When the (0001) surface of AlPd₂Sc₄ (No. 166) (7.3 Å thick film) is calculated with DFT (PBEsol), the work function is 2.73 eV. When a film with its surfaces parallel to the (010) planes of AgAu₂GeSr (~9 Å slab cut parallel to the {100} planes of the tetragonal parent structure) is calculated with r2SCAN meta-GGA, the work function is 3.59 eV.